Formula & System & Method & Remark & Result \\
\hline
distorted form of the adsorbate-free c-TaN(100) surface & surface Ta atom (bonded to 5 N, and to Cl of the adsorbate; 0.5 Å below the adsorbate-free surface's top heavy atom) beside reacted SiH3Cl (split into SiH2 (on N and Ta), H (on Ta) and Cl (on Ta)), coverage 0.65 per nm² & r2SCAN ΔSCF on r2SCAN+rVV10 geometries & its lab check passed, but had no case like this; the thin slab distorts; the surface is metastable, as it has a lower form; the slab is probably too thin, so it may be 0.4 eV off; other products may be lower & Ta 4f7/2 core-level shift with respect to the substrate line 0.00 eV; initial-state Ta 4f7/2 chemical shift referenced to the substrate signal -0.14 eV; ΔBE_final(Ta 4f7/2) vs. substrate peak 0.14 eV \\
bare β-Si3N4(0001) & Ta atom (bonded to 5 N, and to N of the surface) of intact adsorbed Ta(NMe2)5, coverage 0.67 per nm² & HSE06 ΔSCF on r2SCAN+rVV10 geometries & not checked against measurements; the surface is metastable, as it has a lower form; at best metastable, as a reacted form is lower; less sure, as electrons probably drifted into a level that the hole pulls down; less sure for a transition metal in a compound & chemical shift of the Ta 4f7/2 binding energy relative to Ta bonded to 5 N in gaseous Ta(NMe2)5 2.09 eV \\
amorphous HfO2 with a surface OH density of 6.7 nm⁻² & Ta atom (in C8H24N4Ta; bonded to 4 N, and to 2 O of the surface) of the adsorbed product of the step O-H* + Ta(NMe2)5 → O-Ta(NMe2)4* + HNMe2, coverage 0.84 per nm² & HSE06 ΔSCF on r2SCAN+rVV10 geometries & not checked against measurements; one small patch, and a learned potential made the glass; the product may have lower forms; less sure for a transition metal in a compound & chemical shift of the Ta 4f7/2 binding energy relative to Ta bonded to 5 N in gaseous Ta(NMe2)5 0.49 eV \\
amorphous Ta2O5 with a surface OH density of 4.7 nm⁻² & Ta atom (in C6H18N3Ta; bonded to 3 N, and to 2 O of the surface) of the adsorbed product of the step O-H* + O-Ta(NMe2)4* → (O)2Ta(NMe2)3* + HNMe2 (earlier: Ta(NMe2)5 binds at O-H and loses NMe2 as HNMe2), coverage 0.79 per nm² & PBEsol ΔSCF on r2SCAN+rVV10 geometries & not checked against measurements; one small patch, and a learned potential made the glass; the surface is metastable, as it has a lower form; the product may have lower forms; less sure for a transition metal in a compound & chemical shift of the Ta 4f7/2 binding energy relative to Ta bonded to 5 N in gaseous Ta(NMe2)5 0.84 eV \\